W2Ir3RhAl2 in I4mm / PET-MAD-S 1.6 (machine-learned potential) / transverse speed of sound in a polycrystal: 2.998 km/s / elastic Debye temperature: 408.8 K